Computed values

Crystal  Symmetry  Case  Theory  Remark  Result
orthorhombic Ga7N3As3Sb  Imm2, No. 44  -1% strain applied along the [100] axis  SOGGA11  -  elastic strain energy 0.255 meV/atom; uniaxial stress (tension positive) -1.023 GPa
orthorhombic TaGa2O4  Imma, No. 74  -  r2SCAN meta-GGA  -  density of electronic states g(E) within roughly 0.4 eV on either side of the Fermi level 0.178 states/eV per atom
Mo2Co3Pt2Ni  I-4m2  -  PBEsol+DMFT  -  theoretical band gap 0.00 eV
orthorhombic S  Pnnm, No. 58  +0.8% biaxial strain parallel to (010)  rev-vdW-DF2  -  elastic strain energy 0.106 meV/atom; mean in-plane stress (negative in compression) 0.163 GPa
TiMnCo4Sn2  P4/nmm  -  GGA-PBEsol  -  V/N 13.2 Å³/atom
trigonal Fe9Al2In  P-3m1, No. 164  -  HISS  -  theoretical band gap 0.00 eV
tetragonal TaMo2B2  P4/mbm, No. 127  +2.4% biaxial strain parallel to (001)  r2SCAN meta-GGA  doubtful  elastic strain energy 25.17 meV/atom
cubic MgCo3V4O12  Im-3, No. 204  -  GGA-PBEsol  -  magnetic moment per atom 0.39 μ_B/atom